{"compound": "amorphous SiO2 with 4.1 OH per nm², carrying the product of O-H* + Mo(PhEt)2 → O-Mo(PhEt)(PhEt·H)*", "system": "reaction Mo(PhEt)(PhEt·H)* + H2 → MoH(PhEt)(PhEt·H)* + H* (with that H on an atom that held the fragment), 1.45 nm² cell", "method": "rev-vdW-DF2//r2SCAN+rVV10", "remark": "not checked against measurements; a lower path may exist; a structure isn't fully relaxed; one patch of a glass that a learned potential made; the precursor's own reaction is doubtful; the saddle covers only part of the step; the slab has a lower form", "transition-state energy relative to the adsorbed state [eV]": 1.03, "E_TS relative to the separated reactants [eV]": 0.95}
{"compound": "α-phase Al₂O₃(0001) surface after hydroxylation, with an areal density of bridging OH of 15.3 nm⁻²", "system": "reaction (O)2AlEt* + H2O → (O)2Al(OH)* + C2H6 (co-reactant's ligand exchange; following O-H* + AlEt3 → O-AlEt2* + C2H6 and then O-H* + O-AlEt2* → (O)2AlEt* + C2H6; the grafted Al is bonded to one Al, two O and one OH of the surface), surface cell area 1.37 nm²", "method": "HSE06-D3(BJ)//r2SCAN+rVV10", "remark": "r2SCAN+rVV10 missed its lab check on barriers; a higher saddle may lie on the way; the saddle covers only a later part of the step", "forward reaction barrier from the adsorbed state [eV]": 0.79, "E_TS relative to separated reactants [eV]": 0.13, "reverse barrier from the adsorbed products [eV]": 1.37}
{"compound": "β-Si3N4(0001) with 6.0 NH2 and 6.0 NH per nm²", "system": "reaction N-H* + N-SiH2Cl* → (N)2SiH2* + HCl (later ligand exchange; following N-H* + SiH2Cl2 → N-SiH2Cl* + HCl; the grafted Si is bonded to one NH of the surface), 1.50 nm² cell", "method": "r2SCAN+rVV10", "remark": "this method missed its lab check on barriers; may be largely strain", "activation energy barrier (E_a) [eV]": 1.74}
{"compound": "Si(100) 2×1 with both atoms of every dimer bearing one Cl", "system": "etch step (*Si)2(*SiCl)SiCl + HCl(g) → (*Si)2SiCl2 + *SiHCl (HCl breaking the Si-Si dimer bond), surface unit cell of 1.18 nm²", "method": "RPBE//r2SCAN+rVV10", "remark": "r2SCAN+rVV10 missed its lab check on barriers; a lower path may exist", "intrinsic barrier from the adsorbed state [eV]": 2.27, "transition state energy with respect to the separated reactants [eV]": 2.32, "activation energy of the reverse reaction [eV]": 1.48, "effective activation energy E_a,eff (largest uphill climb from any state to a later one) [eV]": 2.32}
{"compound": "4H-SiC(0001) with bilayer-height steps and H termination away from the reaction site", "system": "reaction C2H2(g) → C2H2* (addition to dangling bonds; one C atom bonds to each site) at an atom of a step's edge and a top atom bonded to it (bare C and bare Si), surface cell area 2.62 nm²", "method": "HSE06-D3(BJ)//r2SCAN+rVV10", "remark": "r2SCAN+rVV10 missed its lab check on barriers", "forward reaction barrier from the adsorbed state [eV]": 0.10, "E_TS relative to separated reactants [eV]": -0.62, "activation energy of the reverse reaction [eV]": 2.57}
{"compound": "model native oxide of Mo: a-MoO₃, 4.1 OH nm⁻²", "system": "reaction O-H* + Ru(C6H6)(chd) → O-Ru(C6H6)(chd·H)* (Ru(C6H6)(chd) = (benzene)(1,3-cyclohexadiene)ruthenium), 1.46 nm² surface unit cell", "method": "rev-vdW-DF2//r2SCAN+rVV10", "remark": "r2SCAN+rVV10 missed its lab check on barriers; a lower path may exist; from a constrained structure, not a true saddle; its electronic state is in doubt; one patch of a glass that a learned potential made", "transition-state energy relative to the adsorbed state [eV]": 1.58, "E_TS relative to the separated reactants [eV]": 0.12}
{"compound": "hydroxylated anatase TiO₂(001) (4.7 terminal OH nm⁻²)", "system": "reaction O-H* + O-Ti(OiPr)3* → (O)2Ti(OiPr)2* + iPrOH (later ligand exchange; following O-H* + Ti(OiPr)4 → O-Ti(OiPr)3* + iPrOH; the grafted Ti is bonded to one O and one OH of the surface), surface cell area 1.28 nm²", "method": "RPBE//r2SCAN+rVV10", "remark": "r2SCAN+rVV10 missed its lab check on barriers", "activation energy barrier (E_a) [eV]": 0.01, "reverse barrier from the adsorbed products [eV]": 0.06, "overall reaction barrier, maximum energy rise from any state to a subsequent state, including product desorption [eV]": 0.20}
{"compound": "clean amorphous InGaZnO₄ surface", "system": "reaction H2S → SH* + H* (dissociative adsorption), 1.16 nm² surface cell", "method": "r2SCAN+rVV10", "remark": "this method missed its lab check on barriers; no saddle was found; one patch of a glass that a learned potential made; the barrier from the intact adsorbed state is unknown", "activation barrier (from the start of the path) [eV]": 0.00}